Calculated properties

## ScZr₂InC in P4/mmm
r2SCAN meta-GGA results
electronic DOS at the Fermi energy: 0.46 per eV per atom

## Ac₄Cu₃GaO₁₂ in Im3̄m
r2SCAN meta-GGA results
electronic DOS at the Fermi energy: 0.091 per eV per atom

## LaEuTe2 in R-3m
r2SCAN+rVV10 results
electronic DOS at the Fermi energy: 0.49 per eV per atom

## BaAuIn in P6̄2m
r2SCAN meta-GGA results
electronic DOS at the Fermi energy: 0.62 per eV per atom